With PET-OMat-S (machine-learned potential), we obtain for the neutral V(B) defect (site 2 of 2) in triclinic InAl3B2P6 (#1) (24-atom cell, from the pure elements) an energy of formation of 0.66 eV.

Calculations on tetragonal MgY2Ni (#123) with PET-OMat-S (machine-learned potential) yield a bulk modulus K of 50 GPa.

Calculations on tetragonal RhCo8 (#139) with DFT-PBEsol yield a V/N of 10.8 A^3/atom.

Calculations on a (11-20)-oriented surface of trigonal MgCd2ZnSe4 (#156) (10.5 Å film) with hybrid DFT (HSE06) yield an ionization energy of 6.42 eV.

With sX-LDA, we obtain for the (001) surface of KICl2 (C2/c) (4.3 Å film) a calculated electronic band gap of 3.42 eV.

Calculations on a (110)-oriented surface of tetragonal Ta2NbWC4 (#99) (8.8 Å film) with r2SCAN+SOC yield a calculated electronic band gap of 0.00 eV.

Calculations on trigonal Cs2SO3 (#164) with DFT (r2SCAN) yield an effective mass of electrons of 1.07 m_e.

With HSE03+SOC, we obtain for a (101)-oriented surface of tetragonal Mg3Au2In (#123) (6.3 Å film) a WF of 3.92 eV.

Calculations on a (001)-oriented surface of orthorhombic Ti2VSi6 (#21) (12.9 Å film) with DFT-PBEsol yield a WF of 3.73 eV.

Calculations on the neutral V(Ti) defect in monoclinic TiTa2Nb6 (#12) (36-atom cell, from the pure elements) with hybrid DFT (HSE06) (remark: doubtful: it includes the strain energy of another functional's geometry) yield an energy of formation of 3.09 eV.

Calculations on the neutral V(Ir) defect in monoclinic Nb2IrSi2 (#12) (30-atom cell, from the pure elements) with DFT-PBEsol yield an energy of formation of 1.56 eV.

Calculations on the neutral V(Mg) defect (14-fold site) in tetragonal Mg8LaAg4 (#139) (52-atom cell, from the pure elements) with r2SCAN-L (remark: doubtful: it includes the strain energy of another functional's geometry) yield an energy of formation of 1.10 eV.

Calculations on a (110)-oriented surface of tetragonal Ni3Fe (#123) (3.5 Å film) with BEEF-vdW yield a WF of 4.92 eV.

Calculations on a (110)-oriented surface of monoclinic MgTl2Cl4 (#12) (10.8 Å film) with HISS yield a calculated minimum direct energy gap of 5.056 eV.

With DFT-PBEsol, we obtain for the Cl(N) defect in wurtzite boron nitride (1 in 36) (remark: doubtful) a substitution energy E_sub of 12.69 eV.

Calculations on the neutral Ru(Ti) defect in cubic TiMnRuSi (#216) (32-atom cell, from the pure elements) with DFT-PBEsol yield an energy of formation of 2.12 eV.

Calculations on Sr3CaZr4O12 (P-42m) with TPSS (remark: doubtful: it includes the strain energy of another functional's geometry) yield an enthalpy of formation of -3.35 eV/atom.

Calculations on a (001)-oriented surface of monoclinic La2CrO6 (#15) (16.0 Å film) with r2SCAN+rVV10 yield an electron affinity (EA) of 3.18 eV.

With rev-vdW-DF2, we obtain for the (11-20) surface of Mg3Ni2In2 (R-3m) (11.2 Å film) (remark: doubtful: it includes the strain energy of another functional's geometry) a specific surface energy of 1.07 J m-2.

Calculations on tetragonal TaNbCrFe (#99) with PET-OMat-S (machine-learned potential) yield an enthalpy of formation of -0.07 eV/atom.

With optB88-vdW, we obtain for hexagonal Nb2BAs (#194) a DOS within ~0.4 eV of EF of 0.310 states/eV per atom.

Calculations on the (110) surface of TaPt (Cmcm) (5.4 Å film) with N12 (remark: doubtful: it includes the strain energy of another functional's geometry) yield a specific surface energy of 2.30 J m-2.

With DFT (r2SCAN), we obtain for the neutral V(Sc) defect (next to 2 C, 2 N and 2 O) in tetragonal Sc4CNO2 (#139) (40-atom cell, from the pure elements) an energy of formation of 5.23 eV.

Calculations on Pd6Ga8Al (R-3) with DFT-PBEsol yield a DOS within ~0.4 eV of EF of 0.252 states/eV per atom.